DFT results

Calculations on an O atom (bonded to 3 In and 1 Ga; 3.92 Å from the defect) at an O vacancy holding one H (charge -1; as H on metal; the missing O was bonded to 1 In, 1 Ga and 1 Zn; nearest metals In at 1.6 Å, Zn at 1.9 Å, Ga at 2.1 Å, Ga at 3.1 Å and Ga at 3.3 Å) in amorphous indium gallium zinc oxide with an atomic ratio of In:Ga:Zn = 1:2:1 with LAK on r2SCAN geometries (remark: such values missed their lab check; a learned potential made the glass; it may ionize in a larger cell; metals trap two of the electrons, and in HSE06 such forms are almost never as stable as charge +1; includes a lasting rearrangement of the glass; the sign means little, as η is near 1) yield a ¹⁷O C_Q of -2.69 MHz. Calculations on an O atom (bonded to 3 Ga and 1 Zn at 1.83 to 2.13 Å) in amorphous Ga-Zn oxide (Ga:Zn = 5:1) (defect-free, quenched sample 6) with HSE06 on r2SCAN geometries (remark: such values missed their lab check; a learned potential made the glass) yield a ¹⁷O C_Q of -2.36 MHz. Calculations on an O atom (bonded to 1 In and 2 Ga; 3.43 Å from the defect) at an O vacancy holding one H (charge -1; as H on metal; the missing O was bonded to 2 Ga and 1 Zn; nearest metals Ga at 1.5 Å, Ga at 1.5 Å, Zn at 2.1 Å, Zn at 3.5 Å and Zn at 3.6 Å) in amorphous indium gallium zinc oxide with an atomic ratio of In:Ga:Zn = 1:4:1 with r2SCAN (remark: such values missed their lab check; a learned potential made the glass; metals trap two of the electrons, and in HSE06 such forms are almost never as stable as charge +1) yield a ¹⁷O C_Q of 4.88 MHz and an EFG asymmetry parameter η of 0.59. Calculations on an O atom (neighbours In at 2.03 Å (which has 5 O), In at 2.12 Å (5 O), In at 2.16 Å (5 O); 2.71 Å from the defect) at an O vacancy holding one H (charge +1; as H on metal; the missing O was bonded to 3 In; nearest metals In at 2.1 Å, In at 2.3 Å, In at 2.5 Å, In at 3.1 Å and In at 3.2 Å) in amorphous In-Ga-Zn oxide (In:Ga:Zn = 4:1:1) with HSE06 on r2SCAN geometries (remark: such values missed their lab check; a learned potential made the glass) yield a ¹⁷O C_Q of 5.60 MHz and an EFG asymmetry parameter η of 0.39. With r2SCAN, we obtain for an O atom (bonded to 2 Ga and 2 Zn; 2.99 Å from the defect) at an O vacancy holding one H (charge -1; as H on metal; the missing O was bonded to 2 Ga and 1 Zn; nearest metals Ga at 1.9 Å, Zn at 2.1 Å, Ga at 2.6 Å, Zn at 3.0 Å and Zn at 3.1 Å) in amorphous gallium-zinc oxide (1:1 Ga:Zn) (remark: such values missed their lab check; a learned potential made the glass; metals trap two of the electrons; the sign means little, as η is near 1) a ¹⁷O C_Q of 2.39 MHz and an EFG asymmetry parameter η of 0.96. With HSE06 on r2SCAN geometries, we obtain for an O atom (bonded to 1 Ga and 3 Zn at 1.88 to 2.06 Å) in amorphous indium gallium zinc oxide with an atomic ratio of In:Ga:Zn = 2:1:2 (quenched, defect-free, sample ID 5) (remark: such values missed their lab check; a learned potential made the glass; the sign means little, as η is near 1) a ¹⁷O C_Q of 3.13 MHz. Calculations on an O atom (bonded to 4 Zn; 3.21 Å from the defect) at an O vacancy (charge 0; the missing O was bonded to 1 Ga and 3 Zn; nearest metals Ga at 1.6 Å, Zn at 1.7 Å, Zn at 2.6 Å, Zn at 2.8 Å and Ga at 3.2 Å) in amorphous gallium-zinc oxide (1:5 Ga:Zn) with r2SCAN (remark: such values missed their lab check; a learned potential made the glass) yield a ¹⁷O C_Q of 4.88 MHz and an EFG asymmetry parameter η of 0.27. With r2SCAN, we obtain for an O atom (bonded to 1 In and 2 Ga; 3.40 Å from the defect) at interstitial H (charge -1; as a hydroxyl; nearest metals Ga at 2.3 Å, Ga at 2.5 Å, In at 2.5 Å, Ga at 2.9 Å and In at 3.0 Å) in amorphous indium-gallium oxide (1:2 In:Ga) (remark: such values missed their lab check; a learned potential made the glass; metals trap two of the electrons, and in HSE06 such forms are almost never as stable as charge +1; includes a lasting rearrangement of the glass) a ¹⁷O C_Q of 5.79 MHz and an EFG asymmetry parameter η of 0.18.